DFT results

Pr4N2Te3 (space group No. 62), (011) slab, Te-terminated, with Pr beneath; r2SCAN+rVV10; change in distance of the outermost Te atoms from the slab midplane on relaxation -0.25 Å
Pt5ZnP (space group P4/mmm), (100) surface, ending in half a plane of Pt2Zn over Pt3P; r²SCAN; change in distance of the outermost Pt atoms from the slab midplane on relaxation -0.14 Å; change in distance of the outermost Zn atoms from the slab midplane on relaxation -0.01 Å
K6CoS4 (space group No. 186), (11-20) slab, K-terminated, with KS beneath; r2SCAN+rVV10; change in distance of the outermost K atoms from the slab midplane on relaxation -0.05 Å
LaMoO4 (space group No. 15), (010) slab, terminated by 2 O, with La beneath; r2SCAN+U; change in distance of the outermost O atoms from the slab midplane on relaxation -0.06 Å
Mg4VN4 (space group P-1), (010) surface, ending in Mg over Mg and 2 N; r²SCAN; change in distance of the outermost Mg atoms from the slab midplane on relaxation 0.00 Å
Sm3Ir2Si2 (space group No. 63), (100) slab, Sm3Ir2Si2-terminated, with Sm3Ir2Si2 beneath; r²SCAN; change in distance of the outermost Sm atoms from the slab midplane on relaxation 0.14 Å; change in distance of the outermost Si atoms from the slab midplane on relaxation -0.04 Å
Ag2CdSiTe2Se2 (space group No. 5), (100) slab, terminated by a half layer of Ag, with Te beneath; r2SCAN+rVV10; change in distance of the outermost Ag atoms from the slab midplane on relaxation -1.28 Å
Zr4NbTe4 (space group I4/m), (310) surface, ending in Te over Zr, Te and Zr; r²SCAN; change in distance of the outermost Te atoms from the slab midplane on relaxation -0.01 Å
Mo5Ge3 (space group I4/mcm), (110) surface, ending in half a plane of Ge over 2 Mo; r²SCAN; change in distance of the outermost Ge atoms from the slab midplane on relaxation -0.10 Å
CsNa2BO3 (space group No. 59), (011) slab, CsNa-terminated, with O beneath; r²SCAN; change in distance of the outermost Cs atoms from the slab midplane on relaxation 0.05 Å; change in distance of the outermost Na atoms from the slab midplane on relaxation -0.31 Å
LaBiO4 (space group C2/c), (11-1) surface, ending in O over Bi; r²SCAN; change in distance of the outermost O atoms from the slab midplane on relaxation 0.11 Å
Sc4TeSe (space group P21/m), (001) surface, ending in Te over Sc; r²SCAN; change in distance of the outermost Te atoms from the slab midplane on relaxation 0.05 Å